DFT results

- rutile GeO2, phosphorus substituting for oxygen (P_O): HSE06 distance from the P atom to its nearest neighbour, O (charge +7) 1.52 Å, displacement of the P atom from the lattice site (charge +7) 1.67 Å